Relaxed structures from a DFT study of the reaction Ti(NMe2)3* → Ti(NMe2)2* + NMe2* (further dissociation; following Ti(NMe2)4 → Ti(NMe2)3* + NMe2*; the grafted Ti is bonded to three O of the surface) on bare anatase TiO2(101)

They can include metastable forms, forms that only their symmetry keeps from distorting, and reference structures, such as a clean host or a free molecule. Many lattices were held, and may come from another functional. Learned potentials proposed many of the starting structures, and made any amorphous part.

A slab (8 C, 24 H, 4 N, 96 O and 49 Ti atoms), relaxed in r2SCAN+rVV10 with the first 36 atoms held:
181
Lattice="11.3252 0 0 0 10.2475 0 0 0 30" pbc="T T F"
O 3.773 1.525 6
O 7.548 1.525 6
O 11.323 1.525 6
O 1.885 6.649 6
O 5.661 6.649 6
O 9.436 6.649 6
O 1.886 3.627 6.66
O 5.661 3.627 6.66
O 9.436 3.627 6.66
O 3.773 8.751 6.66
O 7.548 8.751 6.66
O 11.323 8.751 6.66
Ti 3.774 3.12 6.878
Ti 7.549 3.12 6.878
Ti 11.324 3.12 6.878
Ti 1.886 8.243 6.878
Ti 5.661 8.243 6.878
Ti 9.436 8.243 6.878
Ti 3.773 0.345 7.408
Ti 7.548 0.345 7.408
Ti 11.323 0.345 7.408
O 3.773 5.083 7.402
O 7.548 5.083 7.402
O 11.323 5.083 7.402
Ti 1.885 5.469 7.408
Ti 5.66 5.469 7.408
Ti 9.435 5.469 7.408
O 1.886 10.207 7.402
O 5.661 10.207 7.402
O 9.436 10.207 7.402
O 3.773 2.171 8.378
O 7.549 2.171 8.378
O 11.324 2.171 8.378
O 1.886 7.295 8.378
O 5.661 7.295 8.378
O 9.436 7.295 8.378
O 0.001 10.169 9.449
O 7.547 10.168 9.446
O 1.886 5.036 9.461
O 5.659 5.04 9.457
O 9.435 5.036 9.456
O 3.776 10.164 9.458
Ti 3.774 1.649 10.308
Ti 0 1.68 10.316
Ti 7.542 1.679 10.317
Ti 1.89 6.788 10.312
Ti 5.66 6.795 10.322
Ti 9.437 6.789 10.31
O 1.887 2.074 10.369
O 5.659 2.076 10.372
O 9.434 2.075 10.365
O 0 7.192 10.372
O 3.772 7.189 10.376
O 7.552 7.191 10.369
O 11.324 3.565 10.949
O 1.886 8.688 10.937
O 5.663 8.689 10.934
O 9.438 8.69 10.932
O 3.773 3.567 10.96
O 7.546 3.565 10.955
Ti 1.894 3.938 11.014
Ti 9.435 3.938 11.007
Ti 5.651 3.954 11.003
Ti 0.002 9.074 10.984
Ti 3.773 9.059 11.039
Ti 7.551 9.074 10.98
O 3.766 0.618 11.841
O 7.55 0.614 11.836
O 11.32 0.629 11.842
O 1.893 5.733 11.849
O 5.659 5.746 11.85
O 9.44 5.731 11.842
O 0.005 8.685 12.941
O 7.541 8.667 12.946
O 1.865 3.53 12.996
O 9.446 3.523 12.985
O 5.66 3.556 12.975
O 3.781 8.665 12.977
Ti 3.773 0.168 13.784
Ti 7.532 0.215 13.792
Ti 11.324 0.241 13.793
Ti 1.899 5.321 13.778
Ti 5.657 5.343 13.815
Ti 9.436 5.32 13.774
O 1.882 0.609 13.871
O 5.656 0.594 13.854
O 9.431 0.61 13.864
O 0.003 5.703 13.871
O 3.777 5.716 13.88
O 7.549 5.715 13.855
O 3.777 2.091 14.422
O 7.533 2.083 14.428
O 1.886 7.213 14.409
O 9.441 7.214 14.388
Ti 0.004 7.601 14.436
O 11.319 2.073 14.542
Ti 5.642 2.486 14.49
O 5.665 7.209 14.459
Ti 7.556 7.608 14.463
Ti 1.913 2.456 14.568
Ti 9.415 2.457 14.554
Ti 3.765 7.57 14.63
O 9.404 4.268 15.344
O 3.761 9.403 15.346
O 7.545 9.369 15.331
O 11.312 9.389 15.32
O 1.947 4.268 15.363
O 5.654 4.259 15.374
O 5.639 2.028 16.431
O 7.602 7.14 16.417
O 0.012 7.193 16.378
O 2.012 2.06 16.524
O 9.29 2.056 16.515
O 3.744 7.174 16.497
O 0.005 4.372 17.135
Ti 1.87 3.911 17.287
Ti 9.484 3.88 17.273
Ti 3.798 8.88 17.321
Ti 7.487 8.948 17.343
Ti 11.307 9.002 17.288
O 5.657 9.367 17.339
Ti 5.653 3.905 17.38
O 7.589 4.207 17.448
O 1.881 9.422 17.371
O 9.409 9.43 17.351
O 3.747 4.256 17.542
Ti 5.644 1.107 17.934
Ti 0 6.217 17.873
Ti 7.574 6.182 17.921
Ti 1.986 0.953 18.054
Ti 9.347 0.963 18.052
O 5.727 5.71 18.094
O 3.805 0.597 18.217
O 7.495 0.552 18.192
O 11.304 0.563 18.18
O 1.806 5.7 18.213
O 9.467 5.684 18.18
Ti 3.749 6.147 18.432
O 11.255 7.852 18.718
O 5.68 2.695 18.808
O 1.437 2.789 18.796
O 9.953 2.813 18.763
O 7.534 7.805 18.781
O 3.791 7.943 18.853
Ti 0.017 2.002 19.863
H 3.38 3.824 19.941
H 0.763 9.008 20.12
H 10.109 9.054 20.115
N 1.658 0.687 20.227
N 9.517 0.847 20.176
N 3.913 5.802 20.292
H 10.862 4.683 20.405
H 8.432 2.641 20.505
H 2.456 9.013 20.592
H 2.917 2.298 20.737
H 8.458 9.333 20.661
C 1.505 9.552 20.69
C 9.483 9.726 20.697
H 3.675 0.7 20.848
H 7.521 1.149 20.801
C 3.713 4.456 20.761
C 8.506 1.627 20.898
H 4.537 7.685 20.942
C 2.748 1.267 21.013
H 4.641 4.021 21.164
C 4.398 6.677 21.33
C 11.039 4.364 21.438
N 11.323 2.945 21.489
H 2.948 4.424 21.556
H 5.36 6.314 21.724
H 9.817 9.701 21.746
H 0.547 4.959 21.839
H 1.218 9.538 21.754
H 8.751 1.677 21.968
H 10.132 4.607 22.012
H 2.52 1.224 22.087
H 3.693 6.709 22.176
H 0.291 1.337 22.795
C 0.13 2.419 22.824
H 10.552 2.616 23.421
H 0.981 2.876 23.352

A slab (8 C, 24 H, 4 N, 96 O and 49 Ti atoms), relaxed in r2SCAN+rVV10 with the first 36 atoms held:
181
Lattice="11.3252 0 0 0 10.2475 0 0 0 30" pbc="T T F"
O 3.773 1.525 6
O 7.548 1.525 6
O 11.323 1.525 6
O 1.886 6.649 6
O 5.661 6.649 6
O 9.436 6.649 6
O 1.886 3.627 6.66
O 5.661 3.627 6.66
O 9.436 3.627 6.66
O 3.773 8.751 6.66
O 7.548 8.751 6.66
O 11.323 8.751 6.66
Ti 3.774 3.12 6.878
Ti 7.549 3.12 6.878
Ti 11.324 3.12 6.878
Ti 1.886 8.243 6.878
Ti 5.661 8.243 6.878
Ti 9.436 8.243 6.878
Ti 3.773 0.345 7.408
Ti 7.548 0.345 7.408
Ti 11.323 0.345 7.408
O 3.773 5.083 7.402
O 7.548 5.083 7.402
O 11.324 5.083 7.402
Ti 1.885 5.469 7.408
Ti 5.66 5.469 7.408
Ti 9.435 5.469 7.408
O 1.886 10.207 7.402
O 5.661 10.207 7.402
O 9.436 10.207 7.402
O 3.774 2.171 8.378
O 7.549 2.171 8.378
O 11.324 2.171 8.378
O 1.886 7.295 8.378
O 5.661 7.295 8.378
O 9.436 7.295 8.378
O 7.547 10.169 9.448
O 11.324 10.168 9.446
O 1.887 5.036 9.458
O 5.662 5.036 9.46
O 9.436 5.038 9.453
O 3.773 10.166 9.46
Ti 3.776 1.65 10.306
Ti 0.001 1.68 10.317
Ti 7.549 1.679 10.318
Ti 1.889 6.785 10.311
Ti 5.658 6.785 10.313
Ti 9.436 6.797 10.322
O 1.888 2.072 10.369
O 5.663 2.073 10.37
O 9.437 2.076 10.368
O 0 7.19 10.369
O 3.773 7.189 10.379
O 7.546 7.19 10.371
O 1.885 8.688 10.936
O 5.661 8.688 10.936
O 9.435 8.689 10.931
O 0 3.563 10.958
O 3.776 3.566 10.951
O 7.549 3.564 10.959
Ti 1.897 3.937 11.015
Ti 5.653 3.939 11.017
Ti 9.437 3.955 10.994
Ti 0.002 9.073 10.976
Ti 3.772 9.058 11.042
Ti 7.542 9.072 10.979
O 0.004 0.615 11.836
O 3.781 0.628 11.847
O 7.55 0.615 11.84
O 1.892 5.732 11.845
O 5.653 5.733 11.849
O 9.436 5.739 11.843
O 7.541 8.665 12.944
O 11.319 8.669 12.941
O 1.903 3.526 12.988
O 5.651 3.528 12.998
O 9.433 3.546 12.971
O 3.772 8.676 12.973
Ti 0.005 0.218 13.79
Ti 3.779 0.191 13.784
Ti 7.552 0.218 13.791
Ti 1.89 5.319 13.781
Ti 5.655 5.322 13.788
Ti 9.434 5.332 13.815
O 7.547 5.712 13.849
O 1.891 0.606 13.868
O 5.668 0.612 13.874
O 9.439 0.594 13.856
O 3.772 5.703 13.893
O 11.322 5.709 13.851
O 11.321 2.083 14.425
O 1.881 7.209 14.411
O 5.659 7.207 14.434
O 9.434 7.209 14.417
Ti 0.006 7.604 14.448
O 3.778 2.082 14.539
O 7.56 2.078 14.453
Ti 9.439 2.488 14.486
Ti 7.539 7.602 14.454
Ti 1.889 2.459 14.564
Ti 5.661 2.464 14.571
Ti 3.769 7.566 14.603
O 1.865 4.265 15.349
O 0.014 9.365 15.329
O 3.793 9.414 15.331
O 7.561 9.357 15.329
O 5.69 4.276 15.363
O 9.432 4.255 15.372
O 9.47 2.016 16.433
O 7.544 7.118 16.419
O 11.306 7.131 16.402
O 1.764 2.064 16.519
O 5.765 2.088 16.535
O 3.729 7.211 16.467
O 3.782 4.442 17.223
Ti 1.954 3.906 17.293
Ti 5.595 3.928 17.306
Ti 3.768 8.93 17.277
Ti 7.597 8.939 17.325
Ti 11.321 8.942 17.333
O 9.456 9.335 17.336
O 5.684 9.431 17.335
Ti 9.434 3.84 17.401
O 1.889 9.436 17.367
O 0.006 4.194 17.471
O 7.531 4.209 17.461
Ti 9.461 1.065 17.919
Ti 7.539 6.179 17.933
Ti 11.317 6.173 17.901
Ti 5.745 0.941 18.018
O 7.611 0.544 18.122
Ti 1.84 0.996 18.067
O 1.842 5.732 18.088
O 11.301 0.538 18.188
O 5.697 5.715 18.219
O 9.43 5.672 18.159
O 3.786 0.592 18.259
Ti 3.748 6.162 18.338
O 9.426 2.64 18.821
O 2.388 2.833 18.773
O 5.173 2.841 18.821
O -0.001 7.793 18.767
O 7.571 7.812 18.778
O 3.843 7.965 18.781
Ti 3.857 1.966 19.894
H 2.582 9.07 20.047
N 5.659 0.793 20.11
N 1.983 0.856 20.193
N 3.489 5.765 20.22
H 4.656 9.191 20.191
H 1.686 4.695 20.303
H 6.969 2.434 20.401
H 0.889 9.316 20.482
H 7.69 0.834 20.647
H 0.913 2.646 20.56
H 5.266 6.836 20.622
H 6.367 9.108 20.591
C 1.906 9.704 20.62
H 11.277 1.162 20.69
C 5.46 9.719 20.693
C 6.78 1.433 20.79
C 0.936 1.609 20.891
C 2.242 5.435 20.877
H 1.611 6.331 21.009
C 4.305 6.603 21.086
H 5.171 4.133 21.213
H 3.794 7.553 21.299
N 3.962 2.485 21.72
H 2.153 9.596 21.688
H 5.227 9.805 21.766
H 6.591 1.493 21.869
H 2.424 5.014 21.876
H 1.093 1.589 21.976
H 4.496 6.116 22.048
C 4.835 3.581 22.092
H 3.021 0.835 22.626
H 5.71 3.226 22.654
H 4.294 4.277 22.747
C 3.577 1.732 22.892
H 4.465 1.426 23.467
H 2.952 2.341 23.562

A slab (8 C, 24 H, 4 N, 96 O and 49 Ti atoms), relaxed in r2SCAN+rVV10 with the first 36 atoms held:
181
Lattice="11.3252 0 0 0 10.2475 0 0 0 30" pbc="T T F"
O 3.773 1.525 6
O 7.548 1.525 6
O 11.323 1.525 6
O 1.885 6.649 6
O 5.661 6.649 6
O 9.436 6.649 6
O 1.886 3.627 6.66
O 5.661 3.627 6.66
O 9.436 3.627 6.66
O 3.773 8.751 6.66
O 7.548 8.751 6.66
O 11.323 8.751 6.66
Ti 3.774 3.12 6.878
Ti 7.549 3.12 6.878
Ti 11.324 3.12 6.878
Ti 1.886 8.243 6.878
Ti 5.661 8.243 6.878
Ti 9.436 8.243 6.878
Ti 3.773 0.345 7.408
Ti 7.548 0.345 7.408
Ti 11.323 0.345 7.408
O 3.773 5.083 7.402
O 7.548 5.083 7.402
O 11.323 5.083 7.402
Ti 1.885 5.469 7.408
Ti 5.66 5.469 7.408
Ti 9.435 5.469 7.408
O 1.886 10.207 7.402
O 5.661 10.207 7.402
O 9.436 10.207 7.402
O 3.773 2.171 8.378
O 7.549 2.171 8.378
O 11.324 2.171 8.378
O 1.886 7.295 8.378
O 5.661 7.295 8.378
O 9.436 7.295 8.378
O 1.887 5.039 9.457
O 5.662 5.042 9.454
O 9.435 5.037 9.453
O 0.001 10.167 9.452
O 3.775 10.161 9.462
O 7.547 10.165 9.451
Ti 3.775 1.64 10.312
Ti 0.002 1.676 10.317
Ti 7.543 1.675 10.32
Ti 1.892 6.788 10.307
Ti 5.658 6.799 10.32
Ti 9.438 6.792 10.307
O 1.888 2.069 10.371
O 5.66 2.071 10.372
O 9.435 2.07 10.366
O -0.001 7.194 10.373
O 3.772 7.192 10.377
O 7.552 7.193 10.371
O -0.001 3.563 10.941
O 7.548 3.563 10.95
O 1.885 8.688 10.944
O 5.664 8.688 10.945
O 9.438 8.689 10.94
O 3.774 3.566 10.95
Ti 1.896 3.934 11.012
Ti 9.436 3.934 11
Ti 5.65 3.951 10.994
Ti 0.001 9.074 10.99
Ti 7.549 9.073 10.986
Ti 3.77 9.06 11.054
O 3.769 0.616 11.848
O 7.552 0.612 11.844
O 11.321 0.625 11.846
O 1.892 5.737 11.844
O 5.655 5.745 11.846
O 9.439 5.731 11.838
O 1.87 3.533 12.98
O 9.45 3.524 12.977
O 5.664 3.555 12.963
O 0.004 8.679 12.953
O 3.78 8.662 12.99
O 7.546 8.664 12.959
Ti 3.774 0.15 13.803
Ti 0.004 0.238 13.802
Ti 7.533 0.211 13.801
Ti 1.9 5.334 13.768
Ti 5.658 5.348 13.803
Ti 9.437 5.331 13.759
O 7.55 5.724 13.844
O 1.885 0.602 13.874
O 5.66 0.583 13.865
O 9.433 0.603 13.872
O 0 5.716 13.865
O 3.778 5.716 13.884
O 3.782 2.095 14.402
O 7.536 2.08 14.426
O 1.886 7.209 14.445
O 9.439 7.212 14.414
O 11.323 2.075 14.53
Ti 5.641 2.486 14.474
Ti 9.417 2.457 14.538
O 5.668 7.206 14.461
Ti 0.003 7.607 14.453
Ti 7.554 7.607 14.473
Ti 1.918 2.459 14.551
Ti 3.771 7.566 14.666
O 1.923 4.271 15.335
O 9.387 4.268 15.329
O 11.319 9.395 15.335
O 5.673 4.254 15.361
O 3.76 9.396 15.369
O 7.548 9.363 15.352
O 5.632 2.018 16.418
O 7.574 7.126 16.439
O 11.312 7.213 16.405
O 2.036 2.072 16.503
O 9.308 2.064 16.511
O 3.794 7.163 16.515
O 11.311 4.417 17.106
Ti 9.474 3.904 17.243
Ti 1.864 3.941 17.258
Ti 0.012 9.012 17.317
Ti 5.637 3.881 17.355
O 7.582 4.225 17.442
Ti 3.788 8.859 17.381
Ti 7.493 8.944 17.362
O 5.659 9.339 17.396
O 1.886 9.447 17.377
O 9.425 9.428 17.381
O 3.76 4.24 17.463
Ti 5.637 1.092 17.922
Ti 0.001 6.231 17.889
Ti 7.574 6.18 17.945
Ti 1.984 1.002 18.043
Ti 9.353 0.964 18.041
O 3.807 0.593 18.215
O 7.503 0.559 18.178
O 11.321 0.587 18.196
O 1.822 5.714 18.18
O 5.702 5.678 18.183
O 9.458 5.703 18.193
Ti 3.782 6.077 18.449
O 1.384 2.858 18.724
O 5.681 2.682 18.791
O 9.935 2.846 18.753
O 7.553 7.802 18.803
O 0.009 7.865 18.756
O 3.687 7.899 18.884
Ti 11.308 2.086 19.843
N 1.749 0.924 20.21
N 9.551 0.86 20.17
H 10.344 9.138 20.165
H 1.06 9.165 20.204
N 3.826 5.509 20.265
H 5.623 4.429 20.39
H 10.378 4.767 20.443
H 8.343 2.577 20.465
H 2.878 2.7 20.474
H 2.02 6.561 20.547
H 8.653 9.253 20.648
H 3.777 1.195 20.745
H 2.75 9.364 20.658
C 9.63 9.75 20.713
C 1.751 9.808 20.746
H 7.541 1.032 20.799
C 8.49 1.579 20.881
C 2.807 1.691 20.882
C 4.87 4.876 21.037
C 2.786 6.038 21.123
N 11.189 3.096 21.432
C 10.601 4.42 21.456
H 4.458 4.076 21.671
H 2.301 5.22 21.682
H 5.353 5.607 21.706
H 1.473 9.806 21.813
H 9.926 9.776 21.773
H 8.734 1.673 21.948
H 11.275 5.146 21.931
H 3.202 6.748 21.855
H 2.618 1.756 21.962
H 9.655 4.42 22.02
H 0.463 1.534 22.698
C 0.123 2.572 22.752
H 0.895 3.157 23.274
H 10.539 2.6 23.372

A slab (8 C, 24 H, 4 N, 96 O and 49 Ti atoms), relaxed in r2SCAN+rVV10 with the first 36 atoms held:
181
Lattice="11.3252 0 0 0 10.2475 0 0 0 30" pbc="T T F"
O 3.773 1.525 6
O 7.548 1.525 6
O 11.323 1.525 6
O 1.885 6.649 6
O 5.661 6.649 6
O 9.436 6.649 6
O 1.886 3.627 6.66
O 5.661 3.627 6.66
O 9.436 3.627 6.66
O 3.773 8.751 6.66
O 7.548 8.751 6.66
O 11.323 8.751 6.66
Ti 3.774 3.12 6.878
Ti 7.549 3.12 6.878
Ti 11.324 3.12 6.878
Ti 1.886 8.243 6.878
Ti 5.661 8.243 6.878
Ti 9.436 8.243 6.878
Ti 3.773 0.345 7.408
Ti 7.548 0.345 7.408
Ti 11.323 0.345 7.408
O 3.773 5.083 7.402
O 7.548 5.083 7.402
O 11.323 5.083 7.402
Ti 1.885 5.469 7.408
Ti 5.66 5.469 7.408
Ti 9.435 5.469 7.408
O 1.886 10.207 7.402
O 5.661 10.207 7.402
O 9.436 10.207 7.402
O 3.773 2.171 8.378
O 7.549 2.171 8.378
O 11.324 2.171 8.378
O 1.886 7.295 8.378
O 5.661 7.295 8.378
O 9.436 7.295 8.378
O 1.887 5.039 9.46
O 5.66 5.042 9.453
O 9.436 5.039 9.452
O 0 10.167 9.454
O 3.775 10.163 9.461
O 7.547 10.166 9.45
Ti 3.774 1.641 10.311
Ti 0.003 1.675 10.317
Ti 7.542 1.675 10.32
Ti 1.89 6.788 10.307
Ti 5.658 6.8 10.319
Ti 9.437 6.793 10.305
O 1.888 2.071 10.372
O 5.659 2.072 10.373
O 9.435 2.071 10.367
O -0.001 7.195 10.372
O 3.771 7.192 10.378
O 7.552 7.193 10.371
O 0 3.564 10.943
O 7.547 3.564 10.947
O 1.885 8.689 10.942
O 5.663 8.688 10.943
O 9.438 8.69 10.939
O 3.773 3.567 10.951
Ti 1.896 3.934 11.018
Ti 9.437 3.933 11.001
Ti 5.65 3.952 10.994
Ti 0.002 9.074 10.994
Ti 7.551 9.074 10.987
Ti 3.77 9.058 11.055
O 3.764 0.618 11.848
O 7.551 0.614 11.842
O 11.324 0.627 11.847
O 1.891 5.738 11.847
O 5.655 5.746 11.845
O 9.44 5.734 11.837
O 1.868 3.538 12.991
O 9.451 3.528 12.972
O 5.663 3.559 12.963
O 0.006 8.68 12.956
O 3.779 8.666 12.987
O 7.545 8.667 12.958
Ti 0.005 0.238 13.802
Ti 3.773 0.155 13.798
Ti 7.535 0.212 13.801
Ti 1.898 5.337 13.767
Ti 9.436 5.336 13.755
Ti 5.655 5.352 13.802
O 7.548 5.726 13.845
O 1.885 0.607 13.883
O 5.658 0.587 13.86
O 9.433 0.606 13.868
O 0.001 5.716 13.87
O 3.777 5.724 13.878
O 3.778 2.096 14.406
O 7.534 2.083 14.422
O 1.885 7.213 14.443
O 9.439 7.215 14.411
O -0.001 2.079 14.528
Ti 5.641 2.485 14.471
Ti 9.42 2.456 14.536
O 5.667 7.211 14.459
Ti 0.004 7.608 14.463
Ti 7.554 7.608 14.476
Ti 1.918 2.461 14.57
Ti 3.769 7.567 14.667
O 1.939 4.285 15.35
O 9.39 4.273 15.323
O 7.547 9.37 15.35
O 11.318 9.395 15.335
O 5.656 4.258 15.361
O 3.759 9.4 15.366
O 5.626 2.02 16.41
O 7.58 7.134 16.438
O 11.317 7.207 16.415
O 2.027 2.094 16.521
O 9.315 2.066 16.496
O 3.785 7.166 16.513
O 11.311 4.413 17.118
Ti 9.469 3.908 17.23
Ti 5.651 3.889 17.348
Ti 1.869 3.962 17.262
Ti 0.006 9.012 17.317
O 7.58 4.23 17.417
Ti 3.785 8.875 17.364
Ti 7.498 8.952 17.362
O 5.656 9.346 17.383
O 1.884 9.448 17.383
O 9.425 9.418 17.382
O 3.758 4.255 17.519
Ti 5.636 1.089 17.91
Ti 7.576 6.188 17.945
Ti 11.321 6.232 17.912
Ti 9.366 0.969 18.039
Ti 1.967 1.001 18.062
O 3.803 0.6 18.213
O 7.506 0.558 18.169
O 11.316 0.608 18.153
O 1.814 5.716 18.22
O 5.714 5.681 18.168
O 9.453 5.7 18.197
Ti 3.788 6.098 18.468
O 9.862 2.832 18.748
O 1.387 2.867 18.749
O 5.703 2.68 18.78
O 7.547 7.809 18.804
O 0.001 7.872 18.762
O 3.701 7.912 18.872
Ti 11.291 2.21 19.846
N 1.732 0.946 20.211
N 9.578 0.867 20.189
H 1.044 9.184 20.173
H 10.497 9.203 20.225
H 8.073 2.367 20.313
H 5.353 4.115 20.305
N 3.934 5.674 20.33
H 3.069 2.593 20.371
H 8.789 9.202 20.633
H 2.708 9.392 20.696
C 1.704 9.829 20.747
C 9.726 9.764 20.741
H 7.571 0.76 20.829
H 3.748 1.032 20.837
C 8.406 1.472 20.839
H 2.44 7.067 20.849
C 2.842 1.652 20.871
H 9.094 3.907 20.959
C 4.938 4.86 20.98
N 11.176 3.611 21.115
H 1.92 4.046 21.115
H 10.037 5.366 21.29
C 3.324 6.59 21.275
H 5.758 5.49 21.369
C 9.951 4.29 21.505
H 0.86 5.407 21.468
C 1.003 4.331 21.628
H 4.03 7.385 21.562
H 4.503 4.331 21.843
H 1.381 9.823 21.798
H 9.973 9.809 21.812
H 8.617 1.726 21.887
H 2.614 1.852 21.928
H 3.029 6.057 22.19
H 9.762 4.183 22.583
H 1.13 4.173 22.71

A slab (8 C, 24 H, 4 N, 96 O and 49 Ti atoms), relaxed in r2SCAN+rVV10 with the first 36 atoms held:
181
Lattice="11.3252 0 0 0 10.2475 0 0 0 30" pbc="T T F"
O 3.773 1.525 6
O 7.548 1.525 6
O 11.323 1.525 6
O 1.885 6.649 6
O 5.661 6.649 6
O 9.436 6.649 6
O 1.886 3.627 6.66
O 5.661 3.627 6.66
O 9.436 3.627 6.66
O 3.773 8.751 6.66
O 7.548 8.751 6.66
O 11.323 8.751 6.66
Ti 3.774 3.12 6.878
Ti 7.549 3.12 6.878
Ti 11.324 3.12 6.878
Ti 1.886 8.243 6.878
Ti 5.661 8.243 6.878
Ti 9.436 8.243 6.878
Ti 3.773 0.345 7.408
Ti 7.548 0.345 7.408
Ti 11.323 0.345 7.408
O 3.773 5.083 7.402
O 7.548 5.083 7.402
O 11.323 5.083 7.402
Ti 1.885 5.469 7.408
Ti 5.66 5.469 7.408
Ti 9.435 5.469 7.408
O 1.886 10.207 7.402
O 5.661 10.207 7.402
O 9.436 10.207 7.402
O 3.773 2.171 8.378
O 7.549 2.171 8.378
O 11.324 2.171 8.378
O 1.886 7.295 8.378
O 5.661 7.295 8.378
O 9.436 7.295 8.378
O 7.548 10.164 9.449
O 1.886 5.043 9.455
O 5.66 5.044 9.451
O 9.436 5.042 9.452
O 0 10.161 9.464
O 3.773 10.16 9.462
Ti 3.773 1.644 10.312
Ti 0.001 1.651 10.312
Ti 7.544 1.677 10.32
Ti 1.887 6.797 10.306
Ti 5.658 6.803 10.317
Ti 9.439 6.797 10.305
O 1.886 2.067 10.371
O 5.659 2.072 10.37
O 9.436 2.068 10.368
O 3.771 7.194 10.377
O 7.551 7.195 10.37
O 11.324 7.195 10.378
O -0.001 3.566 10.933
O 3.771 3.566 10.945
O 7.548 3.564 10.942
O 5.662 8.689 10.948
O 9.437 8.689 10.947
Ti 1.887 3.934 11.001
Ti 5.651 3.949 10.986
Ti 9.444 3.932 10.994
O 1.885 8.687 10.954
Ti 0 9.065 11.043
Ti 7.551 9.077 10.986
Ti 3.77 9.062 11.05
O 3.77 0.615 11.847
O 7.547 0.615 11.839
O 1.886 5.741 11.844
O 5.656 5.747 11.842
O 9.443 5.737 11.841
O 11.322 0.624 11.851
O 1.864 3.544 12.973
O 9.45 3.533 12.964
O 5.664 3.561 12.952
O 0.001 8.671 12.995
O 3.771 8.664 12.995
O 7.551 8.669 12.959
Ti -0.001 0.195 13.803
Ti 3.771 0.16 13.803
Ti 7.537 0.218 13.803
Ti 1.89 5.357 13.756
Ti 5.652 5.356 13.791
Ti 9.441 5.352 13.752
O 1.882 0.603 13.869
O 5.658 0.583 13.861
O 9.434 0.608 13.857
O -0.001 5.728 13.887
O 3.772 5.728 13.877
O 7.549 5.729 13.853
O 3.779 2.098 14.383
O 7.535 2.088 14.41
O 5.662 7.217 14.441
O 11.323 2.083 14.525
Ti 1.903 2.458 14.515
Ti 5.641 2.486 14.457
Ti 9.434 2.459 14.507
O 1.886 7.21 14.473
O 9.434 7.209 14.455
Ti 7.55 7.615 14.473
Ti 0.001 7.583 14.605
Ti 3.771 7.578 14.653
O 1.92 4.276 15.329
O 5.649 4.257 15.347
O 9.422 4.266 15.314
O 3.754 9.404 15.375
O 7.557 9.383 15.351
O 11.307 9.424 15.358
O 5.628 2.018 16.404
O 7.506 7.163 16.432
O 2.052 2.075 16.478
O 9.289 2.064 16.488
O 0.007 7.229 16.507
O 3.805 7.167 16.522
Ti 1.857 4.01 17.225
Ti 9.496 3.988 17.219
O 0.006 4.483 17.182
Ti 5.64 3.889 17.329
Ti 11.319 8.901 17.309
O 7.563 4.225 17.388
Ti 3.794 8.835 17.372
Ti 7.495 8.936 17.364
O 5.66 9.36 17.397
O 1.88 9.458 17.411
O 9.418 9.474 17.407
O 3.76 4.258 17.475
Ti 5.64 1.109 17.914
Ti 7.547 6.178 17.922
Ti 2.065 1.012 17.974
Ti 9.267 1.025 17.993
O 9.385 5.745 18.08
O 3.824 0.61 18.25
O 7.485 0.582 18.227
O 11.314 0.654 18.215
O 5.702 5.662 18.198
O 1.871 5.708 18.259
Ti 0.021 6.153 18.38
Ti 3.807 6.078 18.5
O 1.41 2.842 18.694
O 9.92 2.868 18.72
O 5.684 2.692 18.78
O 7.555 7.806 18.799
O 11.279 7.953 18.85
O 3.728 7.903 18.898
Ti 0.014 1.893 19.564
N 11.103 5.513 20.211
H 10.273 9.206 20.248
N 1.704 0.959 20.29
N 9.612 0.971 20.285
N 3.917 5.599 20.346
H 0.995 9.207 20.275
H 5.494 4.208 20.364
H 9.488 6.851 20.405
H 2.933 2.683 20.452
H 8.478 2.745 20.522
H 1.453 4.312 20.53
H 2.707 9.386 20.659
H 8.574 9.419 20.682
H 2.252 6.823 20.782
C 1.715 9.833 20.8
C 9.581 9.846 20.793
H 3.727 1.158 20.88
H 7.588 1.246 20.851
C 2.783 1.716 20.935
H 9.138 5.195 20.937
C 9.917 5.979 20.901
C 8.56 1.746 20.953
C 0.478 4.531 20.961
C 4.973 4.889 21.034
H 11.211 3.564 21.059
C 3.143 6.414 21.264
H 5.7 5.595 21.471
H 3.745 7.256 21.642
H 4.558 4.296 21.864
H 10.154 6.257 21.939
H 1.482 9.816 21.875
H 9.842 9.819 21.861
H 8.776 1.839 22.027
H 2.554 1.88 21.998
H 0.608 4.83 22.013
H 2.823 5.814 22.128
